Simulation summary

formula  symmetry  system  functional  remark  isotropic hyperfine interaction with the oxygen-17 nucleus [MHz]  electron–nuclear dipolar coupling constant T for ¹⁷O (A∥ = A_iso + 2T) [MHz]  oxygen-17 quadrupole coupling constant (QCC) [MHz]  ∫(ρ↑ − ρ↓) dV over the atom's Voronoi cell [electrons]
o-hafnium oxide  Pca21, orthorhombic  complex formed by an Y substitutional on Hf and the H interstitial, charge +1, spin 1/2, about C1 symmetry, nucleus: O with 3 Hf at 2.08 to 2.18 Å and 1 Y at 3.06 Å, 2.72 Å from the atom with the most spin  PBEsol on HSE06 geometries  the electron may be partly the host's own  -6.12  -13.1  0.82  0.083